Simulation summary

| formula | case | method | remark | result |
|---|---|---|---|---|
| substitutional C on one Si site 1.5 Å below the Si-terminated IrSi(011) surface | lattice parameters b < a < c | rev-vdW-DF2 | this method missed its lab check on pure metals | ΔE_sub for C replacing Si, with μ(C) = E(CH₄, gas) − 2 E(H₂, gas) and μ(Si) = E(solid Si) per atom 4.58 eV; segregation energy E_seg with respect to the same type of site at a depth of 4.5 Å (negative if this site is favoured) -0.39 eV |
| single palladium solute atom on a substitutional site 2.1 Å below the (110) surface of molybdenum | - | BEEF-vdW on rescaled rev-vdW-DF2 geometries | the same calculation in rev-vdW-DF2 missed its lab check on pure metals | formation energy of substitutional Pd on the Mo site (referenced to the elemental solids) 0.94 eV; segregation energy E_seg with respect to the same type of site at a depth of 4.4 Å (negative if this site is favoured) 0.01 eV |
| In substituting for one Ti atom at a depth of 1.0 Å in Si-terminated C54 TiSi₂(111) | lattice constants ordered a < b < c, indium displaced from the site upon relaxation | BEEF-vdW on rescaled rev-vdW-DF2 geometries | the same calculation in rev-vdW-DF2 missed its lab check on pure metals; the clean surface is partly reconstructed | reaction energy of In-for-Ti substitution by InH₃ gas, with 3/2 H₂(g) and solid Ti as by-products 0.04 eV; segregation energy E_seg with respect to the same type of site at a depth of 4.7 Å (negative if this site is favoured) -2.34 eV |
| single platinum solute atom on a substitutional site 4.7 Å below the (111) surface of aluminum | - | RPBE on rescaled rev-vdW-DF2 geometries | the same calculation in rev-vdW-DF2 missed its lab check on pure metals; run without spin, though it may be magnetic | formation energy of substitutional Pt on the Al site (referenced to the elemental solids) -1.83 eV |
| substitutional I at the Al site 2.1 Å below the Al/Ni-terminated NiAl(110) surface | - | RPBE on rescaled rev-vdW-DF2 geometries | the same calculation in rev-vdW-DF2 missed its lab check on pure metals | E_sub (I from HI(g) − ½H₂(g), Al to Al(s)) 4.71 eV; segregation energy E_seg with respect to the same type of site at a depth of 4.2 Å (negative if this site is favoured) -0.27 eV |
| substitutional F at the Si site 4.9 Å below the Ni/Si-terminated NiSi(111) surface | lattice parameters b < a < c | rev-vdW-DF2 | this method missed its lab check on pure metals | E_sub (F from HF(g) − ½H₂(g), Si to Si(s)) 2.71 eV |
| single manganese solute atom on a substitutional site 4.1 Å below the (111) surface of copper | - | rev-vdW-DF2 | this method missed its lab check on pure metals | substitution energy relative to an isolated Mn atom and bulk Cu -3.43 eV |
| In in place of one Si atom in the top plane of the Si-terminated MnP-type RhSi(011) surface | lattice parameters b < a < c | BEEF-vdW on rescaled rev-vdW-DF2 geometries | the same calculation in rev-vdW-DF2 missed its lab check on pure metals | reaction energy of In-for-Si substitution by InH₃ gas, with 3/2 H₂(g) and solid Si as by-products -1.60 eV; segregation energy E_seg with respect to the same type of site at a depth of 4.2 Å (negative if this site is favoured) -1.69 eV |